Calculated properties

reaction CN* → C* + N* on Si-terminated C49-TiSi2(021) (axes a < c < b) by rev-vdW-DF2 -> d(C–N) at the transition state for the bond being cleaved 1.97 Å, magnitude of the imaginary vibrational wavenumber at the saddle point, slab kept rigid 494 cm-1, net atomic Bader charges summed over the adsorbate in the transition state -3.41 e, E$_{ZPE}$(TS) − E$_{ZPE}$(IS) -0.06 eV
CH$_{3}$NCH* fragmentation step giving CH$_{3}$N* + CH* on an Al$_{3}$Sc(111) slab with an Al/Sc mixed termination by rev-vdW-DF2 -> d(C–N) at the transition state for the bond being cleaved 2.02 Å, magnitude of the imaginary vibrational wavenumber at the saddle point, slab kept rigid 456 cm-1, net atomic Bader charges summed over the adsorbate in the transition state -2.55 e, E$_{ZPE}$(TS) − E$_{ZPE}$(IS) -0.10 eV
the reaction CHNH2* → NH2* + CH* on Si-terminated tetragonal WSi2(112) by rev-vdW-DF2 (remark: the surface itself rearranges) -> d(C–N) at the transition state for the bond being cleaved 1.98 Å, magnitude of the imaginary vibrational wavenumber at the saddle point, slab kept rigid 452 cm-1, net atomic Bader charges summed over the adsorbate in the transition state -1.67 e, E$_{ZPE}$(TS) − E$_{ZPE}$(IS) -0.06 eV
CH$_{3}$NH$_{2}$* fragmentation step giving CH$_{3}$* + NH$_{2}$* on a NiSi(111) slab with an Ni/Si mixed termination by rev-vdW-DF2 -> d(C–N) at the transition state for the bond being cleaved 2.56 Å, magnitude of the imaginary vibrational wavenumber at the saddle point, slab kept rigid 197 cm-1, net atomic Bader charges summed over the adsorbate in the transition state -0.59 e, E$_{ZPE}$(TS) − E$_{ZPE}$(IS) -0.25 eV
N(CH$_{3}$)$_{2}$(ads) → CH$_{3}$N(ads) + CH$_{3}$(ads) on γ-TiAl(110) with Al termination by rev-vdW-DF2 -> d(C–N) at the transition state for the bond being cleaved 2.12 Å, magnitude of the imaginary vibrational wavenumber at the saddle point, slab kept rigid 543 cm-1, net atomic Bader charges summed over the adsorbate in the transition state -1.31 e, E$_{ZPE}$(TS) − E$_{ZPE}$(IS) -0.13 eV
CH$_{3}$C(CH)NC(CH$_{3}$)(O)NC(CH$_{2}$)CH$_{2}$* fragmentation step giving CH$_{3}$C(CH)NC(CH$_{3}$)O* + CH$_{2}$C(CH$_{2}$)N* on an Cu(111) slab by rev-vdW-DF2 -> d(C–N) at the transition state for the bond being cleaved 1.90 Å, magnitude of the imaginary vibrational wavenumber at the saddle point, slab kept rigid 357 cm-1, net atomic Bader charges summed over the adsorbate in the transition state -1.69 e, E$_{ZPE}$(TS) − E$_{ZPE}$(IS) -0.04 eV
CH$_{3}$N(a) → CH$_{3}$(a) + N(a) on the Ru(0001) facet by rev-vdW-DF2 -> d(C–N) at the transition state for the bond being cleaved 1.96 Å, magnitude of the imaginary vibrational wavenumber at the saddle point, slab kept rigid 597 cm-1, net atomic Bader charges summed over the adsorbate in the transition state -0.72 e, E$_{ZPE}$(TS) − E$_{ZPE}$(IS) -0.11 eV
CH$_{3}$C(CH$_{2}$)(CH$_{3}$)N(ads) → CH$_{3}$C(CH$_{2}$)CH$_{3}$(ads) + N(ads) on Si-terminated tetragonal MoSi$_{2}$(112) by rev-vdW-DF2 -> d(C–N) at the transition state for the bond being cleaved 2.62 Å, magnitude of the imaginary vibrational wavenumber at the saddle point, slab kept rigid 44 cm-1, net atomic Bader charges summed over the adsorbate in the transition state -2.04 e, E$_{ZPE}$(TS) − E$_{ZPE}$(IS) -0.08 eV